DFT results

Q: What does r²SCAN+U give for B₂IrO₆V (space group R3̄)?
A: The volume is 9 Å³ per atom.

Q: What does DFT-PBEsol give for Mg2Rh2B (space group I4/mmm)?
A: The volume is 14 Å³ per atom.

Q: What does DFT-r2SCAN give for Ca₆HfO₈ (space group Fm3̄m)?
A: The volume is 14 Å³ per atom.

Q: What does r²SCAN+rVV10 give for BiIn₃Rb₃Sb₂ (space group P4/nmm)?
A: The volume is 38 Å³ per atom.